r2SCAN run on (100) AuCu3-type USn₃ surface finished: surface energy = 0.8 J/m^2
r2SCAN run on (0001) Cs₂Hf(BO₃)₂ surface (R-3m) finished: surface energy = 0.1 J/m^2
r2SCAN run on LuMoO4 (P-1), (11-1) surface finished: surface energy = 0.7 J/m^2
r2SCAN run on (001) Ca₂ScRuO₆ surface (P2₁/c) (remark: may be polar) finished: surface energy = 1.4 J/m^2
r2SCAN+rVV10 run on (10-11) Rb₁₂Au₆O surface (R-3) (remark: perhaps lowered by a distortion) finished: surface energy = 0.2 J/m^2
r2SCAN run on (01-12) Tl₆WO₁₂ surface (R-3) finished: surface energy = 0.7 J/m^2
r2SCAN run on (001) SiTeS surface (C2/m) finished: surface energy = 0.0 J/m^2
r2SCAN run on Cu2CdSiS4 (Pmn21), (120) surface finished: surface energy = 0.3 J/m^2
r2SCAN run on PrFeGe3 (I4mm), (112) surface finished: surface energy = 1.0 J/m^2
r2SCAN run on (10-10) Mg₃Ag surface (P6₃/mmc) finished: surface energy = 0.8 J/m^2
r2SCAN run on (111) YZr₃Ir₂ surface (Fd-3m) finished: surface energy = 1.4 J/m^2
r2SCAN run on (001) Ti₃MnB₄ surface (Pmmm) finished: surface energy = 2.1 J/m^2
r2SCAN run on (100) ScNi₄P₃ surface (Pnma) finished: surface energy = 1.5 J/m^2
r2SCAN+rVV10 run on (10-10) InAlSe₃ surface (P6₁) finished: surface energy = 0.5 J/m^2
r2SCAN+rVV10 run on (111) Au₄HgIn₃ surface (Pmm2) finished: surface energy = 0.8 J/m^2
r2SCAN run on (021) Pd₂Cu₅Ga surface (Pbam) finished: surface energy = 1.7 J/m^2
r2SCAN run on orthorhombic BaCl2 (Pnma), (011) surface finished: surface energy = 0.3 J/m^2
r2SCAN+rVV10 run on (101) ZnTiNb₂O₈ surface (P2) finished: surface energy = 1.5 J/m^2
r2SCAN run on (11-22) Co₂CuGe₂ surface (P-6m2) (remark: perhaps lowered by a distortion) finished: surface energy = 1.0 J/m^2
r2SCAN run on (100) Sc₅Ga₂Sb₂ surface (Cmce) finished: surface energy = 0.7 J/m^2
r2SCAN run on RhPb2 (I4/mcm), (321) surface finished: surface energy = 0.6 J/m^2
r2SCAN run on (201) BiRhTe surface (P2₁3) finished: surface energy = 0.9 J/m^2
r2SCAN run on (001) MgHgZn₂Se₄ surface (I-4) finished: surface energy = 0.4 J/m^2
r2SCAN+U run on Li2NiF4 (Imma), (101) surface finished: surface energy = 0.6 J/m^2
r2SCAN run on (101) Y₅HfN₅ surface (C2/m) finished: surface energy = 1.1 J/m^2
r2SCAN run on (011) Ba₄Pt₃O₉ surface (P1) (remark: may be polar) finished: surface energy = 0.9 J/m^2
r2SCAN+rVV10 run on (10-1) La₄Bi₃Se surface (P2/c) finished: surface energy = 0.6 J/m^2
r2SCAN+rVV10 run on (10-14) NaIn₅S₈ surface (R-3m) finished: surface energy = 0.6 J/m^2
r2SCAN run on (010) Ni₈Rh₃ surface (C2/m) finished: surface energy = 2.4 J/m^2
r2SCAN run on (011) Rb₆Si₁₀O₂₃ surface (Amm2) finished: surface energy = 1.1 J/m^2
r2SCAN run on (102) ScAl₃N₄ surface (I-42m) finished: surface energy = 2.0 J/m^2
r2SCAN run on (21-30) Zr₅Sn₃N surface (P6₃/mcm) finished: surface energy = 1.6 J/m^2